Simulation summary

1. bromellite (beryllium oxide), H interstitial complexed with the H interstitial, charge 0: r2SCAN 3-atom average of the Be net atomic charge (Bader) at 1.7 Å from the defect center 1.73 e, 6-atom average of the O net atomic charge (Bader) at 2.0 Å from the defect center -1.71 e, 3-atom average of the Be net atomic charge (Bader) at 2.3 Å from the defect center 1.72 e, 2-atom average of the Be net atomic charge (Bader) at 3.2 Å from the defect center 1.72 e